First-principles data

Compound & Symmetry & System & Functional & Volume per atom [Å³ per atom] \\
\hline
As4 Ga2 In5 Sb3 & R3m & - & CHGNet 0.3.0 (machine-learned potential) & 30.4 \\
RbO2Cl & Cmcm & - & GGA-PBEsol & 19.8 \\
Sr2Au3Si & R-3m & - & r²SCAN+rVV10 & 21.6 \\
CuCd2GaO4 & I-42m & - & GGA-PBEsol & 13.7 \\
F6 In1 Sr1 & Fm$\bar{3}$m & - & DFT-LDA & 20.9 \\
Al3 As5 B2 & R3m & biaxially strained by +1.2% in the (10$\bar{1}$0) plane & r²SCANh & 19.4 \\
LaGeAl3 & I4mm & - & PET-MAD-S 1.6 (machine-learned potential) & 20.5 \\
As1 Au1 Ba2 & R$\bar{3}$m & - & HSE & 38.9 \\